Calculated properties

NiPdCu8In2 (Immm, no. 71) was studied in PET-OMat-S (machine-learned potential) (remark: doubtful: the cell and its end members may not have kept one structure), where its energy of mixing from PdCu4In and NiCu4In in the P6/mmm structure equals 1.057 meV/atom.